Crystal, System, Functional, Remark, Al 2p3/2 binding energy shift relative to the substrate peak [eV]
bare (0001) surface of α-Al2O3, "surface Al atom (bonded to H and 3 O; 0.6 Å above the adsorbate-free surface's top heavy atom) beside reacted SiH3(NEt2) (split into C4H12NSi (on Al and O) and H (on Al)), areal coverage of 0.73 per square nanometer", HSE06 ΔSCF on r2SCAN+rVV10 geometries, "its lab check passed, but had no case like this; other products may be lower", -0.46